Computed values

Task: estimate the r²SCAN result for an excess fluorine atom in a-Ta50N32O18 (cell average, transition state limiting the easiest long-range path) (remark: a learned potential made the glass).
Answer: closest host-atom distance from F 2.04 Å and number of nearest neighbours of F 4